- WMoN2 in Pmm2: GGA-PBEsol transverse speed of sound in a polycrystal 3.586 km/s, elastic Debye temperature 554.3 K
- HfTiNbN3 in P-3m1, P-3m1 order with 33% unlike pairs: PET-OMat-S (machine-learned potential) transverse speed of sound in a polycrystal 3.772 km/s, elastic Debye temperature 566.8 K
- L12 Pt3Mn in Pm-3m: GGA-PBE transverse speed of sound in a polycrystal 2.289 km/s, elastic Debye temperature 308.3 K
- CuAl3 in C2/m: GGA-PBEsol transverse speed of sound in a polycrystal 3.140 km/s, elastic Debye temperature 426.9 K